Simulation summary

DFT-PBEsol predicts that PbGeSi4N8 in Pm (remark: doubtful: the cell and its end members may not have kept one structure) has an energy of mixing from GeSi2N4 and PbSi2N4 in the Pm structure of 36.46 meV/atom.